{"formula": "Ga3AuSc3Ge2", "sg": "P-62m", "case": "in the Sc3NiGa3Ge2 lattice", "xc": "r²SCAN+rVV10", "calculated band gap [eV]": 0.00}